Simulation summary

Within optB88-vdW//rev-vdW-DF2, the dissociation step *Ti(NH)I3 → *TiI3 + *NH on the (100) facet of TiN terminated by both N and Ti (remark: the same calculation in rev-vdW-DF2 missed its lab check) is found to have a barrier height from the adsorbed reactant to the transition state of 2.58 eV. Within PBE0-D3(BJ)/SMD//B3LYP-D4 with no outer waters, the aqueous conversion of [Si(C2HO4)(OH)3(H2O)] (trigonal bipyramidal, singlet, ligand bound by 1 carboxyl O, protonated at carboxyl O) to [Si(C2HO4)(OH)3] (tetrahedral, singlet, ligand bound by 1 carboxyl O, protonated at carboxyl O) (balanced by liquid water; ligand, in any protonation state: oxalate) (remark: not checked against measurements) is found to have a ΔG° at 25 °C of -21.3 kJ/mol. Sc-substituted wurtzite GaN (33.3% of all cation sites) with neighboring c-plane cation layers filled one by one (fully relaxed Ga<sub>32</sub>Sc<sub>16</sub>N<sub>48</sub> supercell, single-domain) was studied in DFT (LDA) (remark: not checked against measurements), where its piezoelectric coefficient e<sub>33</sub> equals 1.03 C/m2, its piezoelectric coefficient e<sub>31</sub> equals -0.40 C/m2, its piezoelectric coefficient e<sub>15</sub> equals -0.39 C/m2 and its thin-film piezoelectric stress constant e31,f (clamped) equals -0.83 C/m2. gaseous WCp2⁻ (anion of: bis(cyclopentadienyl)tungsten) was studied in ωB97M-V//ωB97X-D3(BJ), where its spin multiplicity of the ground state equals 2. The reaction Si2H6(g) → Si2H5* + H* (dissociative adsorption) at the two atoms of one dimer (bare Si and bare Si) on clean Si(001)-2×1, strained by +1.5% in its plane (2.44 nm² cell) was studied in transition-state theory on rev-vdW-DF2//r2SCAN+rVV10 (remark: r2SCAN+rVV10 missed its lab check on barriers), where its lg(k/s⁻¹), adsorbed state → TS, at 800 °C equals 10.6 and its lg(k/s⁻¹), adsorbed state → TS, at 1000 °C equals 10.8. Within transition-state theory on optB88-vdW//r2SCAN+rVV10, the reaction Mo(NMe2)4 → C8H23MoN4* + H* (by C-H scission; Mo(NMe2)4 = tetrakis(dimethylamido)molybdenum) on bare W(110) (1.13 nm² cell, gas at 10 Pa) (remark: r2SCAN+rVV10 missed its lab check on sticking probabilities; a lower, reacted state exists; other bonds change too; with estimated vibrations) is found to have a log10 of the back-reaction rate constant in s⁻¹ at 250 °C of -3.0 and a log10 γ (γ = reaction probability per collision) at 250 °C of 0.0. hexagonal MoIr<sub>3</sub> (space group P6<sub>3</sub>/mmc) (orientation-averaged, single crystal, diffuse surface scattering (p = 0)) was studied in RPBE + a Boltzmann size-effect model (remark: not checked against measurements; its bulk resistivity comes from a calculation that missed its lab check), where its thin-film resistivity at 295 K and 5 nm thickness equals 25.5 μΩ-cm, its thin-film resistivity at 295 K and 10 nm thickness equals 20.6 μΩ-cm, its thin-film resistivity at 295 K and 20 nm thickness equals 18.0 μΩ-cm and its thin-film resistivity at 295 K and 50 nm thickness equals 16.6 μΩ-cm. an isolated Ru adatom on Ru(10-10) was studied in r2SCAN+rVV10 (remark: this method missed its lab check on barriers; functionals disagree on its spin; the slab's magnetism may be an artefact), where its lowest hopping diffusion barrier equals 0.441 eV, its hopping diffusion barrier along the second easiest direction equals 1.334 eV and its exchange diffusion barrier with a surface atom equals 1.822 eV.